First-principles data

Formula	Space group	System	Theory	Volume [Å³ per atom]
Al2ZrO5	Cmcm	-0.5% biaxial strain in the (001) plane	OFR2	11.1
AlLa3O	#123	-	DFT-HSE06	25.0